First-principles data

According to rev-vdW-DF2, the band of the skeletal bend at CH bonded to two C and Hf (mixed with the bend of CH bonded to two C and Hf; skeletal bend at Hf bonded to five C, N and two O; the higher in wavenumber of 2 such; 2 modes per cell) at the reacting site before the step O-Hf(C5H5)(NMe2)(OH)* + H2O → O-Hf(C5H5)(OH)2* + HNMe2 (earlier: HfCp(NMe2)3 binds at O-H and loses NMe2 as HNMe2, then H2O replaces the grafted group's NMe2 with OH, releasing HNMe2) on OH-terminated α-cristobalite SiO₂(101) with 4.9 single Si-OH groups per nm² (cell area 1.6 nm²) (remark: not checked against measurements) has a per-cell infrared absorption intensity for light polarized normal to the surface of 0.0 km/mol.